DFT results

Q: What does r2SCAN give for Sr<sub>4</sub>AlTaO<sub>8</sub> (Cmmm, orthorhombic)?
A: The average net Bader charge per Sr atom is 1.59 e, the average net Bader charge per Al atom is 2.59 e, the average net Bader charge per Ta atom is 2.95 e and the average net Bader charge per O atom is -1.49 e.

Q: What does r²SCAN+rVV10 give for C<sub>11</sub>H<sub>16</sub>Cl<sub>2</sub>CuN<sub>4</sub> (P-1, triclinic)?
A: The dE_g/dP is -11.8 meV/GPa, the calculated hydrostatic deformation potential of the gap (dE_g/dlnV) is 0.22 eV, the calculated rate of change of the minimum vertical gap with the natural logarithm of volume is 0.29 eV and the bulk modulus B is 18.3 GPa.

Task: estimate the r²SCAN+rVV10 result for Ti<sub>3</sub>TaS<sub>8</sub> (R-3m, rhombohedral).
Answer: CIELAB lightness L* 71, redness (a*) -3, b* coordinate in CIELAB colour space 23 and C*<sub>ab</sub> 24

Q: What does r2SCAN give for MgMoRh<sub>6</sub> (P4/mmm, tetragonal)?
A: The electronic density of states at the Fermi level N(E<sub>F</sub>) is 0.81 per eV per atom.

Task: estimate the r2SCAN result for Ag<sub>2</sub>CuSiSe<sub>4</sub> (I-4, tetragonal).
Answer: imaginary dielectric function ε<sub>2</sub> (interband only) at 0.5 eV 20, imaginary dielectric function ε<sub>2</sub> (interband only) at 0.75 eV 9.0, imaginary dielectric function ε<sub>2</sub> (interband only) at 1 eV 5.9, imaginary dielectric function ε<sub>2</sub> (interband only) at 1.25 eV 2.1, imaginary dielectric function ε<sub>2</sub> (interband only) at 1.5 eV 1.1 and imaginary dielectric function ε<sub>2</sub> (interband only) at 2 eV 0.69

Task: estimate the r²SCAN+rVV10 result for La<sub>2</sub>YBi<sub>2</sub> (P4/mbm, tetragonal).
Answer: elastic constant C<sub>11</sub> 93.9 GPa, elastic constant C<sub>12</sub> 34.2 GPa, elastic constant C<sub>13</sub> 35.4 GPa, elastic constant C<sub>33</sub> 86.2 GPa, elastic constant C<sub>44</sub> 41.9 GPa and elastic constant C<sub>66</sub> 36.3 GPa

Q: What does r2SCAN give for MnPt<sub>6</sub>Zn (P4/mmm, tetragonal)?
A: The position of the reflectivity dip is 570 nm and the reflectance at the dip minimum is 57 %.

Task: estimate the r2SCAN result for BaMg<sub>6</sub>Zn<sub>2</sub> (P4/mmm, tetragonal).
Answer: plasma energy 5.42 eV, √⟨v_F²⟩ 7.58 ×10⁵ m/s, figure of merit ρ<sub>0λ</sub> 13.3 ×10⁻¹⁶ Ω m², lowest free-carrier plasma energy 4.68 eV, highest plasma frequency ω<sub>p</sub> in any direction 5.75 eV and product of resistivity and electron mean free path along the most favourable axis 11.5 ×10⁻¹⁶ Ω m²

Q: What does r2SCAN give for ScRhGaAl<sub>4</sub> (P4/mmm, tetragonal)?
A: The plasma energy is 4.91 eV, the √⟨v_F²⟩ is 7.43 ×10⁵ m/s, the figure of merit ρ<sub>0λ</sub> is 15.6 ×10⁻¹⁶ Ω m², the lowest free-carrier plasma energy is 4.16 eV, the highest plasma frequency ω<sub>p</sub> in any direction is 5.25 eV and the product of resistivity and electron mean free path along the most favourable axis is 13.7 ×10⁻¹⁶ Ω m².

Task: estimate the r²SCAN+rVV10 result for CsAs<sub>2</sub>S<sub>4</sub> (P-1, triclinic).
Answer: energy spacing of the two uppermost valence bands 0.14 eV

Q: What does HSE06 give for Ni<sub>2</sub>Al<sub>2</sub>Se<sub>5</sub> (P-3m1, trigonal)?
A: The calculated band gap is 1.75 eV.

Task: estimate the r²SCAN+U result for K<sub>3</sub>PuI<sub>6</sub> (P2<sub>1</sub>/c, monoclinic).
Answer: average volume per atom 45.6 Å^3/atom

Task: estimate the r2SCAN result for K<sub>3</sub>YOs<sub>2</sub>O<sub>9</sub> (P-3m1, trigonal).
Answer: electronic density of states N(E<sub>F</sub>) with SO coupling 0.26 per eV per atom and cohesive energy with SOC 5.11 eV per atom

Q: What does r2SCAN give for Co<sub>2</sub>NbIn (Fm-3m, cubic)?
A: The Co–In nearest-neighbor distance is 2.66 Å and the Co–Nb nearest-neighbor distance is 2.66 Å.

Q: What does r2SCAN give for Bi<sub>2</sub>O<sub>2</sub>(AsO<sub>4</sub>) (P2<sub>1</sub>/c, monoclinic)?
A: The mean Bi Bader volume is 17.6 Å³, the mean As Bader volume is 7.9 Å³ and the mean O Bader volume is 13.9 Å³.

Q: What does r2SCAN give for Sr<sub>2</sub>SiO<sub>4</sub> (P2<sub>1</sub>/m, monoclinic)?
A: The m<sub>h</sub>* at 2° from [101] is 2.6 mₑ and the hole effective mass along [010] is 3.7 mₑ.

Q: What does r2SCAN give for Sr<sub>3</sub>Ca<sub>2</sub>Rh<sub>2</sub> (C2/m, monoclinic)?
A: The mean Sr Bader volume is 26.5 Å³, the mean Ca Bader volume is 21.9 Å³ and the mean Rh Bader volume is 51.3 Å³.

Task: estimate the r2SCAN result for Ba<sub>2</sub>Y<sub>2</sub>CuPtO<sub>8</sub> (Pnma, orthorhombic).
Answer: formation energy -2.56 eV per atom

Task: estimate the r²SCAN+rVV10 result for Rb<sub>2</sub>SnBr<sub>5</sub>Cl (I4mm, tetragonal).
Answer: effective mass of electrons in the (001) plane 0.36 mₑ and electron m* (∥ c) 0.39 mₑ

As measured, CoMnO3 (R-3) has a saturation moment per atom of 0.144 μB (ilmenite, extrapolated to 0 K and infinite field).
Task: estimate the r²SCAN+U result for CoMnO3 (R-3).
Answer: magnetization M 0.00 μB/atom

Task: estimate the r²SCAN+rVV10 result for Th<sub>6</sub>RuTe<sub>2</sub> (P-62m, hexagonal).
Answer: real part ε<sub>1</sub> of the complex permittivity for 633 nm light -16 and dielectric loss factor ε″ at 633 nm wavelength 22

Q: What does HSE06 give for CuMg30NbO32 (P4/mmm)?
A: The calculated band gap with SOC is 1.76 eV.

Q: What does r2SCAN give for La<sub>3</sub>Ga<sub>8</sub>Al<sub>3</sub> (Immm, orthorhombic)?
A: The bulk modulus is 74 GPa.

Q: What does r2SCAN give for ordered TlHg<sub>0.5</sub>Cd<sub>0.5</sub>F<sub>3</sub> (C2/m, monoclinic)?
A: The calculated smallest direct band-gap energy E<sub>g</sub>,dir is 3.57 eV and the calculated band gap with SOC is 3.46 eV.